Computed values

Formula; Symmetry; Theory; Computed HISS band gap [eV]
Al1 Cu5 La12 S28 Si3; P1; HISS; 3.16